Compound & Symmetry & Case & Method & Result \\
\hline
GeCrTe3 & - & Sc substituting for Cr in a sheet, 1 in 6 & DFT-PBE & lattice constant a 6.926 Å; height between the outermost atoms 3.708 Å; mean distance from the doped site to its 6 nearest neighbours 2.949 Å; change in area per atom 0.760 % \\
rhombohedral Ge$_2$Si$_5$ & R3m, No. 160 & substitutional boron on the silicon site (BSi) (site 4 of 10), 1 in 30 & DFT-PBEsol & lattice constant a 3.871 Å; lattice constant c 66.12 Å; mean distance from the doped site to its 4 nearest neighbours 2.104 Å; change in volume per atom -2.069 % \\